PBEsol run on Co-Pt-Ni compound CoPt₂Ni₂ in I4mm, neutral Pt on the Co site (PtCo), supercell size: 25 atoms finished: N(E) within ~0.4 eV of E_F = 1.339 states/eV per atom, spin polarization near the Fermi level = -42.39 %, M_tot per cell = 17.32 μ_B, largest local magnetic moment (spin contribution) = 1.877 μ_B